Computed values

DFT (PBE) gives Ti4MoAl3 [R-3m] a bulk modulus of 130 GPa.

DFT (r2SCAN) predicts that Sr3FeN3 (strontium iron nitride) [P63/m] has a bulk modulus of 61 GPa.

DFT (r2SCAN) predicts that IrInSn [Fddd] has a bulk modulus of 133 GPa.

r²SCAN+rVV10 predicts that TlYZr3S8 (thallium yttrium zirconium sulfide) [R-3m] has a bulk modulus of 27 GPa.

r²SCAN+rVV10 gives NaBeN (sodium beryllium nitride) [Cmce] a bulk modulus of 84 GPa.

DFT (r2SCAN) predicts that ZrW2O6 (zirconium tungsten oxide) [P42/mnm] has a bulk modulus of 246 GPa.

DFT (r2SCAN) predicts that CrNbN (chromium niobium nitride) [P4/nmm] has a bulk modulus of 227 GPa.

DFT (PBE) gives Cr3O2(BO3)2 [P-1] a bulk modulus of 172 GPa.

DFT (PBE) predicts that MgCuAl2 [Cmcm] has a bulk modulus of 79 GPa.

DFT (PBE) predicts that HgNiMnO4 (mercury nickel manganese oxide) [Imma] has a bulk modulus of 143 GPa.

DFT (r2SCAN) gives Ge5P4 [C2/m] a bulk modulus of 23 GPa.

DFT (r2SCAN) predicts that GdRhBi [F-43m] has a bulk modulus of 94 GPa.

r²SCAN+U predicts that elpasolite Rb2NaVF6 has a bulk modulus of 48 GPa.

DFT (r2SCAN) predicts that MoCrB4 (molybdenum chromium boride) [R-3m] has a bulk modulus of 303 GPa.

DFT (r2SCAN) gives Ti3Cr3SiP2 [P-62m] a bulk modulus of 155 GPa.

DFT (r2SCAN) predicts that FeNiBe2 [P4/mmm] has a bulk modulus of 169 GPa.